Ta6MnAl (Pm-3) by r²SCAN => permittivity at 633 nm (ε1) -7.5, permittivity at 633 nm (ε2) 32
CaCu2AgAs2 (P-3m1) by r²SCAN => unscreened plasma energy of free electrons 3.46 eV, least unscreened plasma energy over polarisations 2.09 eV, lowest plasmon 14.14 eV, sunlight absorbed by an opaque piece 55 %, daylight through a 10 nm film 40 %, width of hyperbolic range 0.41 eV
Ti3WAl2 (P4/mmm) by r²SCAN => bulk modulus 141 GPa
Ga8As7N (F-43m) by r²SCAN => plasma frequency 0.70 eV, rms Fermi velocity 2.54 ×10⁵ m/s, resistivity times mean free path 277 ×10⁻¹⁶ Ω m²
ZnV2O2F8 (P-1) by r2SCAN+rVV10 shifted to the HSE06 gap => refractive index at 589 nm (at 32° from b) 1.63, refractive index at 589 nm (at 17° from a) 1.64, refractive index at 589 nm (nearly perpendicular to the ab plane) 1.82
Ta3Mn2Fe (P4/mmm) by r²SCAN => mean Bader charge (Ta) 0.77 e, mean Bader charge (Mn) -0.73 e, mean Bader charge (Fe) -0.86 e
Sb2CNH3F14 (P2_1/m) by r2SCAN+rVV10 shifted to the HSE06 gap => refractive index at long wavelengths 1.43, electronic permittivity 2.04, refractive index at 589 nm 1.43, birefringence at long wavelengths 0.011, birefringence at 589 nm 0.011, Abbe number 89
Cs2BaCdBr6 (P2_1/c) by r2SCAN+rVV10 => volume 39 Å³ per atom
Pt8Al (I4/mmm) by r²SCAN => energy of formation -0.3 eV per atom
C6H10N2S2 (C2/c) by r2SCAN+rVV10 shifted to the HSE06 gap => refractive index at long wavelengths 1.88, electronic permittivity 3.54, refractive index at 589 nm 1.97, birefringence at long wavelengths 0.394, birefringence at 589 nm 0.510, Abbe number 9.7
CaCd2 (Imma) by r²SCAN => volume 26 Å³ per atom
antiperovskite Sm3TlC by r²SCAN => mean Bader charge (Sm) 1.42 e, mean Bader charge (Tl) -2.15 e, mean Bader charge (C) -2.12 e
FePd2Au (R3m) by r²SCAN => sizes of spin moments (with spin-orbit coupling, Fe) 3.33 μB, sizes of spin moments (with spin-orbit coupling, Pd) 0.29 μB, net spin moment (with spin-orbit coupling) 3.80 μB per formula unit
MgAg2Ga8 (C2/m) by r²SCAN => absorption of a small sphere in water (400 to 700 nm) 8.7 μm²/μm³, absorption of a small sphere in water (700 to 1350 nm) 2.8 μm²/μm³
Ca2AuZn5 (Cmcm) by r²SCAN => interband ε2 (3 eV) 5.2, interband ε2 (5 eV) 4.9
Tl2VTe3O12 (R-3m) by r²SCAN => field gradient Vzz (Tl) -0.049 ×10²¹ V/m², field gradient's asymmetry (Tl) 0.00, field gradient Vzz (V) -9.81 ×10²¹ V/m², field gradient's asymmetry (V) 0.00, quadrupole coupling size (V) 12.3 MHz, highest NQR line (V) 2.64 MHz
Sc6SnGe2Te3 (C2/m) by r²SCAN => resistivity times mean free path along worst axis 70.7 ×10⁻¹⁶ Ω m²
Eu(TeO3)Br (Pnma) by r²SCAN => magnetisation 0.55 T
Ba2Ag3In (Cm) by r²SCAN => electrons per atom (filled shells, In 5p) 3.0, band centre from the Fermi level (filled shells, In 5p) -1.57 eV
Fe2CoIr9 (P4/mmm) by r²SCAN => sizes of spin moments (with spin-orbit coupling, Fe) 3.22 μB, sizes of spin moments (with spin-orbit coupling, Co) 2.07 μB
Sr2MgAu4Si3 (P-4m2) by r²SCAN (remark: metallic, and in good metals electrons carry most of the heat) => bulk over shear modulus 2.38, longitudinal sound speed 3.95 km/s, transverse sound speed 2.05 km/s, mean sound speed 2.30 km/s, Debye temperature 250 K, minimum lattice thermal conductivity 0.60 W/(m K)
K2Ni3PdF12 (R-3m) by r2SCAN+U => hole mass (in the ab plane) 1.9 m_e
Cs2CuScI6 (Fm-3m) by r2SCAN+rVV10 => energy of formation -1.3 eV per atom
CsAuP (Cmce) by r2SCAN + SOC => valence spin splitting 0.00 meV, valence spin splitting coefficient α 0.00 eV Å, conduction spin splitting 0.00 meV, conduction spin splitting coefficient α 0.00 eV Å
NaAg2RhCl8 (P-1) by r2SCAN+rVV10 => mean Bader basin volume (Na) 9.1 Å³, mean Bader basin volume (Ag) 17.1 Å³, mean Bader basin volume (Rh) 13.1 Å³, mean Bader basin volume (Cl) 27.4 Å³
C12H8CoN4O2 (P2_1/c) by r2SCAN+rVV10 => field gradient Vzz (Co) 11.3 ×10²¹ V/m², field gradient's asymmetry (Co) 0.79, quadrupole coupling size (Co) 115 MHz, highest NQR line (Co) 22.9 MHz, field gradient Vzz (O) 11.1 ×10²¹ V/m², field gradient's asymmetry (O) 0.97
Ba2PO3N (Pnma) by r²SCAN => field gradient Vzz (P) -5.16 ×10²¹ V/m², field gradient's asymmetry (P) 0.12, field gradient Vzz (N) 2.50 ×10²¹ V/m², field gradient's asymmetry (N) 0.06, quadrupole coupling size (N) 1.23 MHz, highest NQR line (N) 0.944 MHz
TmTc2 (P6_3/mmc) by r²SCAN => plasma frequency 4.05 eV, rms Fermi velocity 3.07 ×10⁵ m/s, resistivity times mean free path 11.0 ×10⁻¹⁶ Ω m², lowest plasma frequency 3.73 eV, highest plasma frequency 4.20 eV, resistivity times mean free path along best axis 10.5 ×10⁻¹⁶ Ω m²
UNb2O7 (Cmcm) by r2SCAN+U => interband ε2 (0.5 eV) 0.10, interband ε2 (0.75 eV) 2.2, interband ε2 (1 eV) 1.5, interband ε2 (1.25 eV) 1.0, interband ε2 (1.5 eV) 0.91, interband ε2 (2 eV) 0.80
Fr3RbSe2 (P-4m2) by r2SCAN+rVV10 => electron density of states mass 0.29 m_e, effective density of conduction states at 300 K 3.9e+18 per cm³, distance to the next conduction band 1.05 eV, hole mass 2.2 m_e, hole density of states mass 2.1 m_e, effective density of valence states at 300 K 7.8e+19 per cm³
Tl2AgRuCl6 (C2/m) by r2SCAN+rVV10 => sizes of spin moments (with spin-orbit coupling, Ru) 0.71 μB
V4Cr3Fe2 (P-3m1) by r²SCAN => mean Bader charge (V) 0.59 e, mean Bader charge (Cr) -0.19 e, mean Bader charge (Fe) -0.91 e